Computed values

We ran r²SCAN+rVV10 on Bi$_{3}$Tb$_{4}$ [I$\bar{4}$3d, no. 220] and found that its mean Bader charge (Tb) is 1.32 e and its mean Bader charge (Bi) is -1.76 e. We ran r²SCAN+U on WNiMg$_{2}$O$_{6}$ [P2$_{1}$/c, no. 14] and found that its shear modulus is 84.2 GPa, its Young's modulus is 216 GPa, its Poisson ratio is 0.28, its density is 6.34 g/cm³, its hydrostatic bulk modulus is 164 GPa and its universal anisotropy index is 0.11.